DFT results

Q: What does r²SCAN+rVV10 give for the (11-20) facet of Cd2HgO3 (space group No. 166) (6.8 Å film)?
A: The surface energy γ is 0.9 J/m^2.

Task: estimate the MEAM (force field) result for Ti6Co7 (space group No. 166).
Answer: second-order elastic constant C44 66.44 GPa, Poisson's ratio (Voigt–Reuss–Hill average) 0.289, longitudinal sound velocity vl (polycrystalline) 6.408 km s⁻¹, transverse elastic wave velocity in the polycrystal 3.490 km s⁻¹ and Debye characteristic temperature from elastic data 494.5 K

Q: What does r²SCAN give for CdWSe4 (space group No. 30)?
A: The cell volume per atom is 24 Å³ per atom.

Task: estimate the rev-vdW-DF2 result for a free-standing 2D crystal of Ga2SeS (space group No. 160) (2 layers).
Answer: calculated minimum direct band gap 1.649 eV